* PbSi6CGe6 (space group Cm), -0.5% biaxial strain in the (001) plane: r²SCAN volume per atom 20.2 Å³ per atom
* NbPtTi2 (space group Ama2, No. 40): r²SCAN+rVV10 volume per atom 16.2 Å³ per atom
* CrAlF6 (space group Fm-3m): r²SCAN+rVV10 volume per atom 12.6 Å³ per atom
* lanthanum oxyorthosilicate (space group C2/c, No. 15), ε_biax = -1.5% in the (001) plane: PET-OMat-S (machine-learned potential) volume per atom 16.4 Å³ per atom